Computed values

| Compound | Space group | Theory | E_above_hull [meV atom⁻¹] | Calculated density [g cm⁻³] |
|---|---|---|---|---|
| Ca3CoO6 | C2 | r²SCAN+U | 168 | 3.64 |